Computed values

At the r²SCAN level, an O atom (neighbours Ga at 1.84 Å (which has 4 O), Zn at 2.00 Å (4 O), In at 2.11 Å (5 O)) in non-crystalline InGaZnO4 formed by cooling at 270 kelvin per picosecond (pristine structure from quench run 1) (remark: not checked against measurements; a learned potential made the glass) shows an O 1s XPS binding energy shift (initial-state approximation) referenced to the mean of all O sites in the defect-free film of -0.40 eV.